At the ωB97M-V//r2SCAN+rVV10 level, MoCl5 precursor or reactant on a fluorinated monoclinic ZrO2(-111) surface with 18.0 fluorine atoms per nm² (intact molecule, surface coverage 0.75 nm^-2) (remark: not checked against measurements; the surface is metastable, as it has a lower form; a bond of the surface opens) shows an adsorption energy (negative if bound) of -0.92 eV.
At the HSE06-D3//r2SCAN+rVV10 level, CH2 on OH/H-terminated Si(100)-(2×1), one of each per dimer, with the OH groups all on one side of the dimer row (intact molecule, surface coverage 0.85 nm^-2) (remark: not checked against measurements; at best metastable, as a reacted form is lower in r2SCAN+rVV10; a bond of the surface opens) shows an adsorption energy (negative if bound) of -1.75 eV.
At the optB88-vdW//rev-vdW-DF2 level, Cl adatom on Mo(110) precovered with 8.9 Cl atoms per nm² (in-plane cell area 1.12 nm²) (remark: the same calculation in rev-vdW-DF2 missed its lab check on clean surfaces) shows an adsorption energy (negative if bound) of -2.79 eV and a change in adsorption energy from the clean surface (positive if weaker) of 1.59 eV.
According to ωB97M-V//r2SCAN+rVV10, BH3 adsorbed on α-quartz SiO2(0001) with 9.7 × 10¹⁴ geminal silanols per cm² (intact molecule, surface coverage 0.70 nm^-2) (remark: the same calculation in r2SCAN+rVV10 missed its lab check; counts from the monomer, though the vapour can be largely dimers) has an adsorption energy (negative if bound) of -0.81 eV.
At the ωB97M-V//r2SCAN+rVV10 level, RuO4 on (2×1) Si0.5Ge0.5(100) with the dimer dangling bonds saturated by chlorine, one Cl per dimer atom (intact molecule, surface coverage 0.82 nm^-2) (remark: not checked against measurements; one random arrangement of the alloy; at best metastable, as a reacted form is lower in r2SCAN+rVV10; a bond of the surface opens) shows an adsorption energy (negative if bound) of -3.43 eV.
According to HSE06-D3//r2SCAN+rVV10, Mo(CO)6 on an initially clean TiO2(101) surface, anatase polymorph (intact molecule, surface coverage 0.86 nm^-2) (remark: not checked against measurements) has an adsorption energy (negative if bound) of -0.96 eV.
At the HSE06-D3//r2SCAN+rVV10 level, MeOH adsorbed on fluorinated monoclinic HfO2(-111), with 18.3 F per nm² (intact molecule, surface coverage 0.76 nm^-2) (remark: not checked against measurements; the surface is metastable, as it has a lower form; a bond of the surface opens) shows an adsorption energy (negative if bound) of -1.30 eV.
At the optB88-vdW//rev-vdW-DF2 level, Ir(acac)3 adsorbed on Al/Ir-terminated IrAl(110) (acac: acetylacetonate) (remark: the same calculation in rev-vdW-DF2 missed its lab check) shows an adsorption energy (negative if bound) of -1.45 eV and a formation energy (against Ir(s), CH4(g), H2O(g) and H2(g)) of 15.22 eV.
At the ωB97M-V//r2SCAN+rVV10 level, 1,3-dimethylimidazol-2-ylidene adsorbed on hydroxylated α-Al2O3(0001), with 15.3 bridging OH per nm² (intact molecule, surface coverage 0.73 nm^-2) (remark: not checked against measurements) shows an adsorption energy (negative if bound) of -0.86 eV.
At the r2SCAN+rVV10//rev-vdW-DF2 level, adsorbed SiO on Si-terminated NiSi2(111) (remark: the same calculation in rev-vdW-DF2 missed its lab check) shows an adsorption energy (negative if bound) of -2.98 eV and a formation energy (against H2O(g), SiH4(g) and H2(g)) of -1.23 eV.
According to ωB97M-V//r2SCAN+rVV10, SiPh(OMe)3 adsorbed on bare Cu2O(111) (intact molecule, surface coverage 0.81 nm^-2) (remark: not checked against measurements; the surface is metastable, as it has a lower form) has an adsorption energy (negative if bound) of -2.91 eV.
At the RPBE//rev-vdW-DF2 level, adsorbed RhCl(CO)2 on Al/Rh-terminated RhAl(110) (remark: the same calculation in rev-vdW-DF2 missed its lab check; some starts fell apart, so it may be short-lived) shows an adsorption energy (negative if bound) of -1.86 eV and a formation energy (against Rh(s), CH4(g), H2O(g), HCl(g) and H2(g)) of 2.77 eV.
According to rev-vdW-DF2//r2SCAN+rVV10, Hf(MeCp)2Me(OMe) adsorbed on amorphous Si3N4 with 4.3 NH2 and 4.3 NH per nm² (intact molecule, surface coverage 0.43 nm^-2) (remark: not checked against measurements; one small patch, and a learned potential made the glass; the surface is metastable, as it has a lower form) has an adsorption energy (negative if bound) of -0.86 eV.
According to ωB97M-V//r2SCAN+rVV10, HfCl4 on hydroxylated wurtzite ZnO(0001) (5.6 bridging OH/nm²) (intact molecule, surface coverage 0.92 nm^-2) (remark: not checked against measurements; the slab has an unscreened polarization field; a bond of the surface opens) has an adsorption energy (negative if bound) of -3.83 eV.
At the rev-vdW-DF2 level, SiMe3Cl adsorbed on Ir(111), with a quarter layer of O in fcc hollows (2×2) (intact molecule, surface coverage 0.98 nm^-2) (remark: not checked against measurements; at best metastable, as a reacted form is lower in r2SCAN+rVV10) shows an adsorption energy (negative if bound) of -0.74 eV.
According to RPBE//rev-vdW-DF2, O2 adsorbed on Ru(0001) precovered with 1.3 dmbd per nm² (1.59 nm² cell, dmbd: 2,3-dimethylbutadiene) (remark: the same calculation in rev-vdW-DF2 missed its lab check on clean surfaces; an adsorbed state may be short-lived) has an adsorption energy (negative if bound) of -1.52 eV.
At the vdW-DF2 level, Hf(NEt2)4 adsorbed on TiN(111), with a full layer of O in the places of the next N (coverage 0.68 per nm², intact) (remark: not checked against measurements; an idealized termination; a bond of the surface opens) shows an adsorption energy (negative if bound) of -2.33 eV.
According to rev-vdW-DF2, the WOBr2/W(110) adsorption system (remark: this method missed its lab check; some starts fell apart, so it may be short-lived) has an adsorption energy (negative if bound) of -5.36 eV and a formation energy (against W(s), HBr(g), H2O(g) and H2(g)) of -3.91 eV.
According to ωB97M-V//r2SCAN+rVV10, atomic H adsorbed on AlN(10-10), with one F on each top Al and one H on each top N (surface coverage 1.08 /nm²) (remark: not checked against measurements) has an adsorption energy (negative if bound) of 0.01 eV and an adsorption energy (against half a free H2 molecule) of 2.37 eV.
According to optB88-vdW//rev-vdW-DF2, adsorbed Al(CH3)2F on Al/Ni-terminated NiAl(110) (remark: the same calculation in rev-vdW-DF2 missed its lab check) has an adsorption energy (negative if bound) of -1.35 eV and a formation energy (against Al(s), CH4(g), HF(g) and H2(g)) of -1.69 eV.
According to optB88-vdW//rev-vdW-DF2, CO* on Rh(211) at a CO precoverage of 5.6 nm⁻² (in-plane cell area 1.07 nm²) (remark: the same calculation in rev-vdW-DF2 missed its lab check on clean surfaces) has an adsorption energy (negative if bound) of -1.81 eV and a change in adsorption energy from the clean surface (positive if weaker) of 0.30 eV.
At the RPBE-D3//r2SCAN+rVV10 level, TiCl4 on clean In0.5Ga0.5As(110) (intact molecule, surface coverage 0.69 nm^-2) (remark: the same calculation in r2SCAN+rVV10 missed its lab check; the alloy is an ordered stand-in) shows an adsorption energy (negative if bound) of -0.86 eV.